According to LDA, Zr₄Zn₂ON (Amm2) (remark: doubtful: it includes the strain energy of another functional's geometry) has a ΔE_mix vs. Cmcm Zr₂ZnO and Cmcm Zr₂ZnN of -1.771 meV per atom.